crystal  system  theory  remark  E − E<sub>wz</sub> [meV per formula unit]
Zn/Hf co-doped zinc-blende GaN (12.5% Zn and 12.5% Hf, as fractions of cation sites)  σ = 0, single SQS configuration, Ga<sub>36</sub>Zn<sub>6</sub>Hf<sub>6</sub>N<sub>48</sub>  DFT-LDA  not checked against measurements  -2.4
cubic rocksalt (B1) ZnO with 25% magnesium substitution on the cation sublattice  σ = 0, single SQS configuration, Zn<sub>36</sub>Mg<sub>12</sub>O<sub>48</sub>  HSE06 on r2SCAN+rVV10 geometries  the same calculation in r2SCAN+rVV10 missed its lab check  153.9
layered hexagonal AlN co-doped with 16.7 cat% Mg and 16.7 cat% Hf, held flat  σ = 0, single SQS configuration, Al<sub>32</sub>Mg<sub>8</sub>Hf<sub>8</sub>N<sub>48</sub>  r2SCAN+rVV10  not checked against measurements  91.7
cubic rocksalt (B1) Al<sub>0.75</sub>Sc<sub>0.25</sub>N with 2.08% gadolinium substitution on the cation sublattice  σ = 0, single SQS configuration, Al<sub>35</sub>Sc<sub>12</sub>GdN<sub>48</sub>  r2SCAN+rVV10  this method missed its lab check  183.3